Simulation summary

crystal, method, calculated electronic band gap [eV], measured
NaCl-type BrLi, r²SCAN, 5.87, "band gap 7.6 eV (rock salt, mostly low-temperature values)"